Simulation summary

We ran r2SCAN+rVV10 on monoclinic (P21/c) Hf0.5Zr0.5O2 with La on 3.12% of the cation sites and P on 3.12% of the cation sites (stress-free, one quasi-random Hf15Zr15LaPO64 cell) and found that its mean Z* of La is 4.27 e, its mean Z* of Hf is 5.22 e, its mean Z* of Zr is 5.23 e, its mean Z* of P is 4.14 e and its mean Z* of O is -2.58 e.

We ran r2SCAN+rVV10 on tetragonal (P42/nmc) Hf0.5Zr0.5O2 with La on 12.5% of the cation sites, Ti on 6.25% of the cation sites and compensating vacancies on 3.12% of the O sites (stress-free, one quasi-random Hf13Zr13La4Ti2O62 cell) (remark: the tetragonal cell is distorted, and is tetragonal only on average) and found that its mean Z* of La is 4.24 e, its mean Z* of Hf is 5.22 e, its mean Z* of Zr is 5.38 e, its mean Z* of Ti is 5.12 e and its mean Z* of O is -2.66 e.

We ran r2SCAN+rVV10 on lanthanum and vanadium co-doped HfO₂, monoclinic P21/c polymorph, 9.38% and 9.38% of cation sites respectively (relaxed lattice parameters and positions (zero stress), one Hf₂₆La₃V₃O₆₄ SQS, no configurational averaging) and found that its mean Z* of La is 4.30 e, its mean Z* of Hf is 5.25 e, its mean Z* of V is 5.50 e and its mean Z* of O is -2.59 e.